First-principles data

| compound | system | functional | remark | result |
|---|---|---|---|---|
| a-HfO2 slab with 6.7 surface OH per nm² | reaction O-H* + PH3 → O-PH2* + H2, A = 1.19 nm², P = 10 Pa | transition-state theory on rev-vdW-DF2//r²SCAN+rVV10 | this method missed its lab check on sticking probabilities; a lower path may exist; one patch of a glass that a learned potential made; with estimated vibrations | log10(r_net / s⁻¹) per site at 150 °C, competing reactions neglected -21.6; log10(r_net / s⁻¹) per site at 250 °C, competing reactions neglected -17.3; log10(r_net / s⁻¹) per site at 350 °C, competing reactions neglected -14.3; log10(r_net / s⁻¹) per site at 450 °C, competing reactions neglected -12.2 |
| SiO2 (amorphous, dried, strained exposed Si, 1.4 free OH/nm²) | reaction O-H* + Ge2H6 → O-GeH3* + GeH4, A = 1.45 nm², P = 10 Pa | transition-state theory on rev-vdW-DF2//r²SCAN+rVV10 | this method missed its lab check on sticking probabilities; one patch of a glass that a learned potential made; the slab has a lower form; with estimated vibrations | log10(r_net / s⁻¹) per site at 150 °C, competing reactions neglected -20.3; log10(r_net / s⁻¹) per site at 250 °C, competing reactions neglected -16.6; log10(r_net / s⁻¹) per site at 350 °C, competing reactions neglected -14.1; log10(r_net / s⁻¹) per site at 450 °C, competing reactions neglected -12.2 |
| a-Si3N4 slab terminated by NH2 (4.3 nm⁻²) and NH (4.3 nm⁻²) | reaction N-H* + SiH3(nBu) → N-SiH2(nBu)* + H2 (SiH3(nBu) = butylsilane), A = 1.16 nm², P = 10 Pa | transition-state theory on ωB97M-V//r²SCAN+rVV10 | r2SCAN+rVV10 missed its lab check on sticking probabilities; its edge-sharing tetrahedra may be unusually reactive; one patch of a glass that a learned potential made; the slab has a lower form | log10(r_net / s⁻¹) per site at 150 °C, competing reactions neglected -12.2; log10(r_net / s⁻¹) per site at 250 °C, competing reactions neglected -10.2; log10(r_net / s⁻¹) per site at 350 °C, competing reactions neglected -8.8; log10(r_net / s⁻¹) per site at 450 °C, competing reactions neglected -7.8 |
| Cu(111) (clean surface) | reaction Hf(OtBu)4 → C16H35HfO4* + H* (by C-H scission; Hf(OtBu)4 = tetrakis(tert-butoxo)hafnium) at a full inhibitor layer of butanethiol (bound by BuSH → C4H9S* + ½ H2; 6.1 per nm²), less one molecule per cell,, A = 1.48 nm², P = 10 Pa | transition-state theory on r²SCAN+rVV10 | not checked against measurements; a surface atom is drawn up, over an unknown barrier; an unconfirmed saddle; assumes that the H is carried off; with estimated vibrations | log10(r_net / s⁻¹) per site at 150 °C, competing reactions neglected -25.4; log10(r_net / s⁻¹) per site at 250 °C, competing reactions neglected -21.6; log10(r_net / s⁻¹) per site at 350 °C, competing reactions neglected -19.0 |
| Mo(110) (clean surface) | reaction Mo(PhEt)2 → Mo(PhEt)* + PhEt* (Mo(PhEt)2 = bis(ethylbenzene)molybdenum) at a full inhibitor layer of butanethiol (bound by BuSH → C4H9S* + ½ H2; 5.9 per nm²), A = 1.54 nm², P = 10 Pa | transition-state theory on optB88-vdW//r²SCAN+rVV10 | not checked against measurements; a structure isn't fully relaxed; a surface atom is drawn up, over an unknown barrier; from a constrained structure, not a true saddle; the final products' energy is unknown; the top may be a constrained point on the way into the layer; with estimated vibrations | log10(r_net / s⁻¹) per site at 150 °C, competing reactions neglected -101.5; log10(r_net / s⁻¹) per site at 250 °C, competing reactions neglected -82.5; log10(r_net / s⁻¹) per site at 350 °C, competing reactions neglected -69.6 |
| Ru(0001) (clean surface) | reaction [C5H6O2]H* + Ru(EtCp)2 → [C5H6O2]Ru(EtCp)* + EtCpH (Ru(EtCp)2 = bis(ethylcyclopentadienyl)ruthenium) at a full inhibitor layer of acetylacetone (enol) (bound by Hacac → C5H7O2* + ½ H2; 2.5 per nm²), A = 1.57 nm², P = 10 Pa | transition-state theory on rev-vdW-DF2//r²SCAN+rVV10 | not checked against measurements; the product can fall back, so it assumes a further step that takes 1 s; with estimated vibrations | log10(r_net / s⁻¹) per site at 150 °C, competing reactions neglected -22.0; log10(r_net / s⁻¹) per site at 250 °C, competing reactions neglected -20.0; log10(r_net / s⁻¹) per site at 350 °C, competing reactions neglected -16.7 |
| TiN(111), with a full layer of O in the places of the next N, and H on one O in three | reaction O-[C5H13O2Si]* + MoO2Cl2 → O-MoO2Cl* + [C5H13O2Si]Cl at a full inhibitor layer of trimethoxy(propyl)silane (bound by Si(nPr)(OMe)3 + H* → SiC5H13O2* + CH4O; 1.8 per nm²), 1.62 nm² cell, gas at 10 Pa | transition-state theory on rev-vdW-DF2//r²SCAN+rVV10 | not checked against measurements; a surface atom is drawn up, over an unknown barrier; from a constrained structure, not a true saddle; other bonds change too; the adsorbed precursor is ionized, so this holds only at about one per cell; with estimated vibrations | log10(r_net / s⁻¹) per site at 250 °C, competing reactions neglected -5.1; log10(r_net / s⁻¹) per site at 400 °C, competing reactions neglected -4.1; log10(r_net / s⁻¹) per site at 550 °C, competing reactions neglected -3.5 |
| bare W(110) | reaction Hthd → thd* + H* (by O-H scission; Hthd = 2,2,6,6-tetramethyl-3,5-heptanedione (enol)), 1.48 nm² cell, gas at 10 Pa | transition-state theory on rev-vdW-DF2//r²SCAN+rVV10 | this method missed its lab check on sticking probabilities; with estimated vibrations | log10(r_net / s⁻¹) per site at 150 °C, competing reactions neglected 3.4; log10(r_net / s⁻¹) per site at 250 °C, competing reactions neglected 4.2; log10(r_net / s⁻¹) per site at 350 °C, competing reactions neglected 4.2; log10(r_net / s⁻¹) per site at 450 °C, competing reactions neglected 4.2 |
| a-Al2O3 slab with 7.2 surface OH per nm² | reaction O-H* + MoO2Cl2 → O-MoO2Cl* + HCl at a full inhibitor layer of benzotriazole (bound by benzotriazole + OH* → C6H4N3* + H2O; 3.6 per nm²), less one molecule per cell,, A = 1.11 nm², P = 10 Pa | transition-state theory on HSE06-D3(BJ)//r²SCAN+rVV10 | not checked against measurements; one patch of a glass that a learned potential made; the slab has a lower form; with estimated vibrations | log10(r_net / s⁻¹) per site at 250 °C, competing reactions neglected 2.4; log10(r_net / s⁻¹) per site at 400 °C, competing reactions neglected 1.6; log10(r_net / s⁻¹) per site at 550 °C, competing reactions neglected 1.1 |
| Co(0001) (clean surface) | reaction [C6H17N2Si]* + Hf(NMe2)4 → NMe2* + [C6H17N2Si]Hf(NMe2)3* (Hf(NMe2)4 = tetrakis(dimethylamido)hafnium) at a full inhibitor layer of bis(dimethylamino)dimethylsilane (bound by SiMe2(NMe2)2 → SiC6H17N2* + ½ H2; 0.7 per nm²), A = 1.47 nm², P = 10 Pa | transition-state theory on rev-vdW-DF2//r²SCAN+rVV10 | not checked against measurements; from a constrained structure, not a true saddle; the final products' energy is unknown; with estimated vibrations | log10(r_net / s⁻¹) per site at 150 °C, competing reactions neglected -19.7; log10(r_net / s⁻¹) per site at 250 °C, competing reactions neglected -16.9; log10(r_net / s⁻¹) per site at 350 °C, competing reactions neglected -15.0 |
| amorphous Ta2O5 with 4.7 OH per nm², carrying the product of O-H* + MoF6 → O-MoF5* + HF | reaction MoF5* + H2 → MoHF4* + HF, 1.27 nm² cell, gas at 10 Pa | transition-state theory on HSE06-D3(BJ)//r²SCAN+rVV10 | not checked against measurements; a lower path may exist; one patch of a glass that a learned potential made; the precursor's own reaction is doubtful; the slab has a lower form | log10(r_net / s⁻¹) per site at 150 °C, competing reactions neglected -14.7; log10(r_net / s⁻¹) per site at 250 °C, competing reactions neglected -11.5; log10(r_net / s⁻¹) per site at 350 °C, competing reactions neglected -9.3; log10(r_net / s⁻¹) per site at 450 °C, competing reactions neglected -7.8 |
| AlN(0001), with NH2 on three in four of the top Al atoms and NH3 on the rest, carrying the product of Ru(tmm)(CO)3 → Ru(tmm)(CO)2* + CO | reaction Ru(tmm)(CO)2* + H2 → RuH(CO)2(tmm·H)* (and then RuC6H8O2 leaves to the gas), 1.00 nm² cell, gas at 10 Pa | transition-state theory on HSE06-D3(BJ)//r²SCAN+rVV10 | not checked against measurements; an upper limit; the polar slab has an unscreened field; the precursor's own reaction is doubtful; the saddle may be that of another motion | log10(r_net / s⁻¹) per site at 150 °C, competing reactions neglected -5.6; log10(r_net / s⁻¹) per site at 250 °C, competing reactions neglected -3.8; log10(r_net / s⁻¹) per site at 350 °C, competing reactions neglected -2.5; log10(r_net / s⁻¹) per site at 450 °C, competing reactions neglected -1.6 |